With non-SCC DFTB+LJ (tight binding), we obtain for a 2D slab of molybdenum(IV) sulfide (under an in-plane biaxial strain of +1.5%) a CBM effective mass of 0.57 m_0.
With PBE+U, we obtain for MnSeO4 (space group Cmcm) (remark: not the ground state) a highest spin moment of any atom of 4.526 μB. Measurements on it find an ordered moment of 4.76 μB (α, NiSO4 type, for Mn, 5 K, neutron diffraction).